First-principles data

double perovskite BiLuSr₂O₆ was studied in HSE06 hybrid DFT, where its calculated HOMO-LUMO gap equals 3.594 eV.
Within HSE06 hybrid DFT, a substitutional Ag impurity at the Hg site (Ag_{Hg}) (next to 4 S) in Zn₃HgS₃Se (P3m1) (12.5% Ag-doped) is found to have a calculated HOMO-LUMO gap of 0.000 eV.
Within DD-RSH-CAM, a substitutional Sr impurity at the K site (Sr_{K}) (site 2 of 2) in HgPbK₂Cl₆ (R3) (1 out of 6) is found to have a calculated HOMO-LUMO gap of 2.017 eV, a net spin magnetic moment per cell of 1 Bohr magnetons and a largest local magnetic moment (spin contribution) of 0.467 Bohr magnetons.
Within HSE06+D3(BJ), a substitutional N impurity at the Se site (N_{Se}) (site 5 of 5) in ZrSSe (P3m1) (1 out of 15) is found to have a calculated HOMO-LUMO gap of 0.000 eV.
Within DD-RSH-CAM, a substitutional Pt impurity at the Bi site (Pt_{Bi}) (site 2 of 2) in TaBiO₄ (P-1) (1 out of 4) is found to have a calculated HOMO-LUMO gap of 2.614 eV, a net spin magnetic moment per cell of 1 Bohr magnetons and a largest local magnetic moment (spin contribution) of 0.520 Bohr magnetons.
A substitutional Ge impurity at the In site (Ge_{In}) in Al₅InSb₆ (P3m1) (1 out of 4) was studied in HSE06 hybrid DFT, where its calculated HOMO-LUMO gap equals 0.000 eV.
Experimentally, V2ZnO4 (spinel) has an ordered moment of 0.6 μB (for V, approximate, below Néel temperature). V₂ZnO₄ (R3m) was studied in r2SCAN50, where its calculated HOMO-LUMO gap equals 7.154 eV and its largest local magnetic moment (spin contribution) equals 1.694 Bohr magnetons.
Within r2SCAN+D3(BJ)-ATM, a substitutional As impurity at the S site (As_{S}) in Hg₂Cd₂STe₃ (R3m) (1 out of 4) is found to have a calculated HOMO-LUMO gap of 0.000 eV.
A neutral Pt vacancy in beta-PtO2 (Pnnm) (24-atom cell) was studied in HLE17, where its calculated HOMO-LUMO gap equals 0.000 eV.
A substitutional Mo impurity at the Ta site (Mo_{Ta}) in NbTaK₂O₆ (Cm) (1 out of 4) was studied in DD-RSH-CAM, where its calculated HOMO-LUMO gap equals 0.000 eV, its net spin magnetic moment per cell equals 1 Bohr magnetons and its largest local magnetic moment (spin contribution) equals 0.478 Bohr magnetons.
Within HSE06 hybrid DFT, a neutral Cu-on-S antisite (site 1 of 3) in Ba2UCu2S5 (C2/m) (30-atom cell) is found to have a calculated HOMO-LUMO gap of 0.259 eV, a net spin magnetic moment per cell of 7 Bohr magnetons and a largest local magnetic moment (spin contribution) of 2.110 Bohr magnetons.
Within r2SCAN+rVV10, InCuCoNb (F-43m) is found to have a calculated HOMO-LUMO gap of 0.157 eV.
Within SCAN+rVV10, Cd3Hg2Se5 (Cm) is found to have a calculated HOMO-LUMO gap of 0.102 eV.
Within r2SCAN+rVV10, a substitutional Cd impurity at the Al site (Cd_{Al}) in NbTiAlO₆ (Cc) (1 out of 4) is found to have a calculated HOMO-LUMO gap of 1.423 eV.
A substitutional P impurity at the Ge site (P_{Ge}) (site 1 of 6) in SnGe₁₁ (P-4m2) (1 out of 44) was studied in HSE06 hybrid DFT, where its calculated HOMO-LUMO gap equals 0.000 eV.
Within HSE06 hybrid DFT, a substitutional C impurity at the N site (C_{N}) (site 2 of 7) in Al₃Sc₄N₇ (R3m) (14.3% C-doped) is found to have a calculated HOMO-LUMO gap of 0.000 eV.
Li substituting for Hg (site 1 of 8) in Hg2SeTe (R3m) (4.17% Li) was studied in HSE06 hybrid DFT, where its calculated HOMO-LUMO gap equals 0.000 eV.
A substitutional Au impurity at the Sn site (Au_{Sn}) in K2NiF4-type SnBa₂O₄ (1 out of 5) was studied in PBE0, where its calculated HOMO-LUMO gap equals 2.185 eV, its net spin magnetic moment per cell equals 1 Bohr magnetons and its largest local magnetic moment (spin contribution) equals 0.427 Bohr magnetons.
Within DFT (PBEsol), a neutral Cr interstitial in KFeCr2O8 (C2/m) (36-atom cell) (remark: not the ground state) is found to have a calculated HOMO-LUMO gap of 0.033 eV.
A substitutional Pb impurity at the Bi site (Pb_{Bi}) (next to 6 Te) in Bi₂Sb₄Se₃Te₆ (P3m1) (1 out of 6) was studied in rVV10, where its calculated HOMO-LUMO gap equals 0.000 eV.
Within HSE06 hybrid DFT, Nb₂AsP (C2) (remark: doubtful) is found to have a calculated HOMO-LUMO gap of 0.297 eV.
Within HSE06+D3(BJ), a neutral Cl-on-Br antisite in WCl3Br (Immm) (30-atom cell) is found to have a calculated HOMO-LUMO gap of 1.106 eV.
A substitutional Nb impurity at the Si site (Nb_{Si}) in wurtz-stannite CdCu₂SiS₄ (1 out of 4) was studied in WC, where its calculated HOMO-LUMO gap equals 0.103 eV.
Within DFT (PBEsol), the neutral Ge vacancy (V_{Ge}) (site 2 of 3) in SnGe₃SeTe₃ (Pm) (simulation box of 32 atoms) is found to have a calculated HOMO-LUMO gap of 0.000 eV.